Calculated properties

Er4Ni13C4 in Cmmm / r²SCAN / resistivity times mean free path along worst axis: 29.8 ×10⁻¹⁶ Ω m²
Al1 Sn3 Sr1 in I4mm / r²SCAN / resistivity times mean free path along worst axis: 131 ×10⁻¹⁶ Ω m²
Pr5 Si3 in I4/mcm / r²SCAN / resistivity times mean free path along worst axis: 48.7 ×10⁻¹⁶ Ω m² / spin polarisation of current: 29 %
Al2 Pd9 Zr1 in P4/mmm / r²SCAN / resistivity times mean free path along worst axis: 20.1 ×10⁻¹⁶ Ω m²
Hf2Pt9Zn in P4/mmm / r²SCAN / resistivity times mean free path along worst axis: 21.4 ×10⁻¹⁶ Ω m²
Al1 Ir2 Sc1 in P4/mmm / r²SCAN / resistivity times mean free path along worst axis: 160 ×10⁻¹⁶ Ω m²
Cu1 Rh3 Zr4 in Pmmm / r²SCAN / resistivity times mean free path along worst axis: 14.0 ×10⁻¹⁶ Ω m²
Au2 Ni1 Sc1 in I-4m2 / r²SCAN / resistivity times mean free path along worst axis: 18.2 ×10⁻¹⁶ Ω m²
Al3 Hf1 Ti2 in Cmmm / r²SCAN / resistivity times mean free path along worst axis: 22.9 ×10⁻¹⁶ Ω m²
Ni2 Pt1 Ta1 in I-4m2 / r²SCAN / resistivity times mean free path along worst axis: 13.9 ×10⁻¹⁶ Ω m²
B2 Cr1 W3 in Fmm2 / r²SCAN / resistivity times mean free path along worst axis: 14.6 ×10⁻¹⁶ Ω m² / spin polarisation of current: -2 %
Ag3 Al8 Ba3 in Immm / r²SCAN / resistivity times mean free path along worst axis: 33.7 ×10⁻¹⁶ Ω m²
Ga1 Mg12 Pd6 in R-3 / r²SCAN / resistivity times mean free path along worst axis: 16.5 ×10⁻¹⁶ Ω m²
Ni3CuBe2 in P4/mmm / r²SCAN / resistivity times mean free path along worst axis: 11.0 ×10⁻¹⁶ Ω m²
Au2 Cu1 Zr1 in Pmmn / r²SCAN / resistivity times mean free path along worst axis: 19.6 ×10⁻¹⁶ Ω m²
V4W3Al in Pmmm / r²SCAN / resistivity times mean free path along worst axis: 23.7 ×10⁻¹⁶ Ω m²
Cu1 Pd1 Ru2 Sc4 in R-3m / r²SCAN / resistivity times mean free path along worst axis: 14.1 ×10⁻¹⁶ Ω m²
MgNiIn3 in P21/m / r²SCAN / resistivity times mean free path along worst axis: 20.7 ×10⁻¹⁶ Ω m²
Au1 Bi3 Pd6 in C2/m / r²SCAN / resistivity times mean free path along worst axis: 20.6 ×10⁻¹⁶ Ω m²
Se4 Ta1 Ti1 in C2/m / r2SCAN+rVV10 / resistivity times mean free path along worst axis: 165 ×10⁻¹⁶ Ω m²
CaPdSi2 in Immm / r²SCAN / resistivity times mean free path along worst axis: 49.7 ×10⁻¹⁶ Ω m²
Ta5Nb in Cmmm / r²SCAN / resistivity times mean free path along worst axis: 5.42 ×10⁻¹⁶ Ω m²
Ir1 Sb1 Yb1 in Pnma / r²SCAN / resistivity times mean free path along worst axis: 27.5 ×10⁻¹⁶ Ω m² / spin polarisation of current: 42 %
C3 Ta2 Ti1 in Immm / r²SCAN / resistivity times mean free path along worst axis: 9.86 ×10⁻¹⁶ Ω m²
Al1 Au1 in P2_1/m / r²SCAN / resistivity times mean free path along worst axis: 19.6 ×10⁻¹⁶ Ω m²
Y2Pt4CuGe3 in P-4m2 / r²SCAN / resistivity times mean free path along worst axis: 30.4 ×10⁻¹⁶ Ω m²
In2 Pd2 Zr1 in Pmmn / r²SCAN / resistivity times mean free path along worst axis: 59.5 ×10⁻¹⁶ Ω m²
Al2 O6 Sb1 in P4_2/mnm / r²SCAN / resistivity times mean free path along worst axis: 52.5 ×10⁻¹⁶ Ω m² / spin polarisation of current: -67 %
Co3 Pt1 in I4/mmm / r²SCAN / resistivity times mean free path along worst axis: 7.75 ×10⁻¹⁶ Ω m² / spin polarisation of current: 47 %
YPd14Bi in P4/mmm / r²SCAN / resistivity times mean free path along worst axis: 15.4 ×10⁻¹⁶ Ω m²
Mg3 Nb1 Pt4 in P4/mmm / r²SCAN / resistivity times mean free path along worst axis: 12.7 ×10⁻¹⁶ Ω m²
O1 Ti12 Zr6 in R-3m / r²SCAN / resistivity times mean free path along worst axis: 22.4 ×10⁻¹⁶ Ω m²